Simulation summary

Crystal & System & Method & Remark & Mo 3d5/2 BE (vs. E$_F$, one-point calibration to experiment) [eV] & E$_B$(Mo 3d5/2) − E$_B$(substrate Mo 3d5/2) [eV] \\
\hline
Mo(110), with half a layer of O in threefold hollows (2×1) & surface Mo atom (bonded to 2 O and 10 Mo, and to F of the adsorbate; 1.1 Å below the adsorbate-free surface's top heavy atom) beside intact adsorbed HfF4, coverage 0.89 per nm² & PBEsol ΔSCF on r2SCAN+rVV10 geometries & its lab check passed, but had no case like this & 228.27 & 0.37 \\